Simulation summary

We ran HSE06 hybrid DFT on ordered Cd₀.₂₅Hg₀.₇₅S (space group Amm2, orthorhombic) and found that its calculated energy gap is 0.76 eV.